[DFT-HSE06] 4H-SiC (P63mc), Sc on Si's site next to a vacancy of Si, on the quasi-cubic site of Si and the quasi-cubic site of Si, net spin 1 μB at charge 0 and 2 μB at charge -1 (remark: the same atoms are lower as another defect; the spin is unsure; may be a broken-symmetry spin state; from an extrapolated curve; such barriers missed their lab check, and real ones can be far lower): classical capture barrier from the configuration-coordinate curves (hole capture at charge -1) = 0.35 eV
[DFT-r2SCAN] cubic tantalum carbide TaC (Fm-3m), additional atom of indium, kick-out configuration on an C site: Bader charge of In = -0.26 e, magnetic moment of In = 0 μB, relaxation volume = 28.1 Å³, shortest In-C distance = 2.08 Å, shortest In-Ta distance = 2.53 Å
[DFT-HSE06] gallium antimonide GaSb, nickel replacing gallium (Ni_Ga), N↑ − N↓ equivalent to 2 μB at q = -1 and 1 μB at q = -2 (remark: such values missed their lab check): relaxation energy (charge -1, from the geometry of charge -2) = 0.12 eV, Huang Rhys factor (charge -1, from the geometry of charge -2) = 11, effective phonon energy (charge -1, along the -1/-2 configuration coordinate) = 10 meV, relaxation energy (charge -2, from the geometry of charge -1) = 0.11 eV, Huang Rhys factor (charge -2, from the geometry of charge -1) = 11, effective phonon energy (charge -2, along the -1/-2 configuration coordinate) = 10 meV
[DFT-HSE06] Si, platinum substitutional neighboring a sulfur substitutional (Pt_Si–S_Si), charge +1, spin 1/2, about C1 symmetry, nucleus: S with 3 Si at 2.33 Å and 1 Pt at 2.45 Å, part of the defect, 2.45 Å from the atom with the most spin (remark: rough, as it's sensitive to the k-mesh; the isotropic part lacks core polarization): isotropic ³³S hyperfine coupling a = -4.68 MHz, axial ³³S hyperfine coupling b (A∥ = a + 2b) = -0.73 MHz